formula & case & method & remark & minimum segregation energy over all sites, relative to the most stable bulk W site (negative if bound) [eV] \\
\hline
O at the symmetric Σ9 (221)[1-10] tilt GB in W (bcc) & 1.11 solute atoms/nm² & r2SCAN & this method missed its lab check & -3.54 \\